First-principles data

Crystal & Space group & Theory & E_f [eV per atom] \\
\hline
Co5NiPd4 & P3m1, #156 & PET-OMat-S (machine-learned potential) & 0.1 \\